First-principles data

compound & space group & theory & remark & maximum zone-center phonon frequency (no LO-TO splitting) [cm-1] \\
\hline
As₂OSe₂ & C2/m, #12 & LDA & without LO-TO splitting & 632 \\
Ga₅CoLa & P4/mmm, #123 & PET-OMat-S (machine-learned potential) & without LO-TO splitting & 218 \\